DFT results

H/Si0.5Ge0.5(100)-(2×1) with two H per dimer (one on each atom), band of the C-C stretch of CH3 bonded to C (mixed with the N-C stretch of CH2 bonded to C and N; the lower in wavenumber of 2 such; 2 modes per cell) at the reacting site after the step Si-H* + Hf(NEtMe)4 → Si-Hf(NEtMe)3* + HNEtMe, supercell cross-section 1.2 nm²; PBEsol (remark: not checked against measurements; one random arrangement of the alloy; the product may have lower forms; rough, from few k-points); infrared intensity (per cell, summed over both in-plane directions): 82 km/mol
amorphous InGaZnO4 with 6.9 OH per nm², band of the In-O stretch of OH bonded to Al and In (mixed with the bend of OH bonded to Al and In; the higher in wavenumber of 2 such; one mode per cell) at the reacting site before the step O-H* + O-AlMe2* → (O)2AlMe* + CH4 (earlier: AlMe3 monomer binds at O-H and loses Me as CH4), 1.2 nm² cell; r²SCAN+rVV10 (remark: not checked against measurements; one small patch, and a learned potential made the glass; noisy force constants); infrared intensity (per cell, field normal to the surface): 4.9 km/mol
Q³ α-cristobalite SiO2(101) surface (4.9 SiOH nm⁻²), band of the Si-O stretch of O bonded to Al and Si (mixed with the Al-O stretch of O bonded to Al and Si; one mode per cell) at the reacting site before the step Al-O-H* + Hf(NMe2)4 → Al-O-Hf(NMe2)3* + HNMe2 (earlier: AlMe3 monomer binds at O-H and loses Me as CH4, then H2O replaces the grafted group's Me with OH, releasing CH4 (twice)), supercell cross-section 1.6 nm²; rev-vdW-DF2 (remark: not checked against measurements); infrared intensity (per cell, field normal to the surface): 140 km/mol
bare Ir(111) surface, band of the symmetric C-H stretch of CH2 bonded to C and Zn (one mode per cell) at the reacting site before the step ZnEt* → Zn* + Et* (earlier: ZnEt2 dissociates at its bond to Et), supercell cross-section 1.0 nm²; rev-vdW-DF2 (remark: not checked against measurements); infrared intensity (per cell, field normal to the surface): 2.3 km/mol
hydroxylated (0001) surface of α-Al2O3 at a bridging OH coverage of 15.3 nm⁻², band of the bend of OH bonded to Hf (one mode per cell) at the reacting site before the step O-H* + O-Hf(OH)3* → (O)2Hf(OH)2* + H2O (earlier: HfCl4 binds at O-H and loses Cl as HCl, then H2O replaces the grafted group's Cl with OH, releasing HCl (three times)), supercell cross-section 1.4 nm²; rev-vdW-DF2 (remark: not checked against measurements; less sure, as it couples to atoms that were held); infrared intensity (per cell, field normal to the surface): 29 km/mol
bare Mo(110), band of the bend of CH bonded to two C and O (the higher in wavenumber of 2 such; one mode per cell) at the reacting site after the step AlMe2(OiPr) → AlMe(OiPr)* + Me*, 1.1 nm² cell; PBEsol (remark: not checked against measurements; the product may have lower forms); infrared intensity (per cell, field normal to the surface): 3.7 km/mol
silicon (001) (clean, 2x1 reconstruction), band of the Si-Cl stretch of Cl bonded to Si (one mode per cell) at the reacting site after the step SiH3Cl(g) → SiH2Cl* + H* (at the two atoms of one dimer (bare Si and bare Ge)), supercell cross-section 2.4 nm²; rev-vdW-DF2 (remark: not checked against measurements; the product may have lower forms); infrared intensity (per cell, field normal to the surface): 5.3 km/mol
(0001) surface of β-Si3N4 bearing 6.0 NH2 and 6.0 NH per square nanometer, band of the wag of NH2 bonded to Hf and Si (mixed with the Si-N stretch of NH2 bonded to Hf and Si; the 2nd highest in wavenumber of 3 such; one mode per cell) at the reacting site after the step N-HfCl3* + N2H4 → N-HfCl2(NHNH2)* + HCl (earlier: HfCl4 binds at N-H and loses Cl as HCl), supercell cross-section 1.5 nm²; rev-vdW-DF2 (remark: not checked against measurements; the product may have lower forms); infrared intensity (per cell, field normal to the surface): 59 km/mol
hydroxylated (001) face of monoclinic-phase HfO2 with bridge-bonded OH at an areal density of 7.6 nm⁻², band of the bend of OH bonded to two Hf and Mo (mixed with the bend of OH bonded to two Hf; the higher in wavenumber of 2 such; one mode per cell) at the reacting site after the step O-H* + MoO2Cl2 → O-MoO2Cl* + HCl, supercell cross-section 1.1 nm²; PBEsol (remark: not checked against measurements; the product may have lower forms; rough, from few k-points); infrared intensity (per cell, summed over both in-plane directions): 28 km/mol
bare Ge(100), with buckled dimers (p(2×2)), band of the skeletal bend at N bonded to two C, Ge and Hf (mixed with the skeletal bend at Ge bonded to three Ge and N; skeletal bend at CH2 bonded to C and N; the 3rd highest in wavenumber of 3 such; one mode per cell) at the reacting site after the step Hf(NEtMe)4 → Hf(NEtMe)3* + NEtMe*, 1.3 nm² cell; r²SCAN+rVV10 (remark: not checked against measurements; the product may have lower forms); infrared intensity (per cell, field normal to the surface): 0.0 km/mol
4H-SiC(0001) surface with each topmost Si atom terminated by one H, band of the bend of SiH bonded to three C (8 modes per cell) at the reacting site after the step Si-H* + Hf(NMe2)4 → Si-Hf(NMe2)3* + HNMe2, supercell cross-section 1.0 nm²; PBEsol (remark: not checked against measurements; the product may have lower forms; less sure, as it couples to atoms that were held; rough, from few k-points); infrared intensity (per cell, summed over both in-plane directions): 2800 km/mol
bare Ru(0001) surface, band of the Ru-C stretch of CH bonded to two C and Ru (mixed with the skeletal bend at CH bonded to two C and Ru; the lower in wavenumber of 2 such; 2 modes per cell) at the reacting site after the step RuCp2 → Ru(C5H5)* + C5H5*, supercell cross-section 1.0 nm²; rev-vdW-DF2 (remark: not checked against measurements; the product may have lower forms); infrared intensity (per cell, field normal to the surface): 0.0 km/mol
hydroxylated h-La2O3(0001) (10.0 OH nm⁻²), band of the bend of OH bonded to three La (the highest in wavenumber of 3 such; one mode per cell) at the reacting site after the step O-H* + HfCl4 → O-HfCl3* + HCl, supercell cross-section 1.2 nm²; PBEsol (remark: not checked against measurements; one of several forms of this termination; the product may have lower forms; rough, from few k-points); infrared intensity (per cell, summed over both in-plane directions): 140 km/mol
bare W(110) surface, band of the in-plane vibration of H bonded to three W (the lower in wavenumber of 2 such; one mode per cell) at the reacting site after the step EtSH → SEt* + H* (EtSH dissociates at a bond to H), supercell cross-section 1.1 nm²; PBEsol (remark: not checked against measurements; the product may have lower forms); infrared intensity (per cell, field normal to the surface): 0.1 km/mol